Formula	Space group	Method	Remark	Result
orthorhombic Mn-Rh-Al compound Mn$_4$RhAl	#38	DFT (r2SCAN)	-	maximum local magnetic moment 3.76 Bohr magnetons; saturation magnetisation μ_0M_s 0.00 T; absolute spin polarisation at the Fermi level 0.00 %; energy by which FM order is favored over the best competing order -182 meV per magnetic atom
monoclinic iron copper carbide (FeCuC)	#12	DFT (r2SCAN)	-	maximum local magnetic moment 2.83 Bohr magnetons; absolute spin polarisation at the Fermi level 40 %
trigonal FeGaAlRhO$_6$	#156	r2SCAN+U	-	maximum local magnetic moment 4.06 Bohr magnetons; energy by which FM order is favored over the best competing order -1 meV per magnetic atom
rhombohedral europium titanium chromium arsenide (EuTiCr$_3$As$_5$)	#160	DFT (r2SCAN)	-	maximum local magnetic moment 6.72 Bohr magnetons; saturation magnetisation μ_0M_s 0.27 T; absolute spin polarisation at the Fermi level 62 %; energy by which FM order is favored over the best competing order -31.7 meV per magnetic atom
monoclinic Ni$_3$Fe$_5$AlCr$_3$O$_{15}$N	#8	DFT (r2SCAN)	-	maximum local magnetic moment 3.79 Bohr magnetons; energy by which FM order is favored over the best competing order -228 meV per magnetic atom
monoclinic hafnium molybdenum oxide (HfMoO$_4$)	#7	r2SCAN+U	the magnetic order is undecided	maximum local magnetic moment 1.32 Bohr magnetons; saturation magnetisation μ_0M_s 0.37 T; energy by which FM order is favored over the best competing order 0.0 meV per magnetic atom
orthorhombic niobium molybdenum manganese phosphide (NbMoMn$_3$P$_5$)	#26	r2SCAN+rVV10	the magnetic order is undecided	maximum local magnetic moment 3.16 Bohr magnetons; saturation magnetisation μ_0M_s 0.00 T; absolute spin polarisation at the Fermi level 0.00 %; energy by which FM order is favored over the best competing order -2 meV per magnetic atom
monoclinic Co-Pd-Ga compound CoPd$_7$Ga$_4$	#6	DFT (r2SCAN)	-	maximum local magnetic moment 1.75 Bohr magnetons; saturation magnetisation μ_0M_s 0.00 T; absolute spin polarisation at the Fermi level 0.00 %; energy by which FM order is favored over the best competing order -11 meV per magnetic atom
orthorhombic magnesium cobalt boride (Mg$_2$CoB$_2$)	#55	DFT (r2SCAN)	-	maximum local magnetic moment 1.17 Bohr magnetons; saturation magnetisation μ_0M_s 0.00 T; absolute spin polarisation at the Fermi level 0.00 %; energy by which FM order is favored over the best competing order -4.7 meV per magnetic atom
Na2LiMnH6	Fm-3m	DFT (r2SCAN)	-	maximum local magnetic moment 1.56 Bohr magnetons; saturation magnetisation μ_0M_s 0.00 T; energy by which FM order is favored over the best competing order -3 meV per magnetic atom
orthorhombic CoSe2	Pnnm	r2SCAN+rVV10	-	maximum local magnetic moment 1.11 Bohr magnetons; saturation magnetisation μ_0M_s 0.23 T; absolute spin polarisation at the Fermi level 100 %; energy by which FM order is favored over the best competing order 70 meV per magnetic atom
tetragonal calcium ruthenium oxide (CaRu$_2$O$_5$)	#136	DFT (r2SCAN)	-	maximum local magnetic moment 0.98 Bohr magnetons; saturation magnetisation μ_0M_s 0.00 T; energy by which FM order is favored over the best competing order -101 meV per magnetic atom